Computed values

r²SCAN+rVV10 predicts that Li₂H₄TeO₆ in C2/m (metal: Li) has a reduction potential vs. Li of 2.98 V, a theoretical Li capacity of the first reduction plateau of 111 mAh/g, an oxidative stability limit versus lithium of 3.91 V and a first-step Li extraction capacity of 89 mAh/g.

r²SCAN+U predicts that gamma′-V₂O₅ (metal: Li, start: crystal) (remark: the crystal is unstable) has a reduction potential vs. Li of 3.74 V.